Simulation summary

Crystal; System; Functional; Remark; Zn 2p3/2 chemical shift referenced to the substrate's own Zn 2p3/2 line [eV]; Zn 2p3/2 BE shift from the substrate line (initial-state part only) [eV]
(0001)-oriented wurtzite-phase ZnO, surface-hydroxylated to 5.6 bridging OH groups/nm²; "surface Zn atom (bonded to 4 O; 1.3 Å below the adsorbate-free surface's top heavy atom; Zn-O 1.95 to 2.11 Å; one of 2 alike) beside the adsorbed product of the step O-H* + O-GaMe2* → (O)2GaMe* + CH4 (earlier: GaMe3 binds at O-H and loses Me as CH4), adsorbate coverage of 0.92 per nm²"; r2SCAN ΔSCF on r2SCAN+rVV10 geometries; "its lab check passed, but had no case like this; the slab has an unscreened polarization field; the slab's own field lowers the top's lines by roughly 0.2 eV against the substrate's; the product may have lower forms"; 0.58; 0.38